DFT results

Formula & Space group & experimental value & Theory & Remark & Result \\
\hline
Cs3RbClI3 & R-3m & - & MACE-MPA-0 (machine-learned potential) & - & elastic tensor component C$_{44}$ 7.89 GPa \\
trigonal Ga$_{3}$PAsSb & P3m1 & - & GGA-PBE & doubtful & elastic tensor component C$_{44}$ 32.90 GPa; Poisson's ratio (Voigt–Reuss–Hill average) 0.234; Vickers hardness H$_{V}$ from an empirical formula 5.562 GPa; longitudinal wave velocity of the polycrystalline aggregate 4.666 km/s; polycrystalline shear wave velocity 2.748 km/s; Θ$_{D}$ (elastic) 311.0 K \\
Ga3PAs2 & P3m1 & - & PET-OMAD-S (machine-learned potential) & - & elastic tensor component C$_{44}$ 33.17 GPa; Poisson's ratio (Voigt–Reuss–Hill average) 0.264; Vickers hardness H$_{V}$ from an empirical formula 5.788 GPa; longitudinal wave velocity of the polycrystalline aggregate 4.915 km/s; polycrystalline shear wave velocity 2.783 km/s; Θ$_{D}$ (elastic) 329.8 K \\
cubic Cu & Fm$\bar{3}$m & C44 = 75.7 GPa (single crystal, 298 K), Poisson's ratio = 0.34 (fcc, 293 K), longitudinal speed of sound = 5.01 km/s (approximate), transverse speed of sound = 2320 m/s (A1 (fcc)), Debye temperature = 315 K (3-layer polytype, calorimetric, fitted where Cm = half of 3R) & revPBE & - & elastic tensor component C$_{44}$ 71.92 GPa; Poisson's ratio (Voigt–Reuss–Hill average) 0.336; longitudinal wave velocity of the polycrystalline aggregate 4.693 km/s; polycrystalline shear wave velocity 2.334 km/s; Θ$_{D}$ (elastic) 337.0 K \\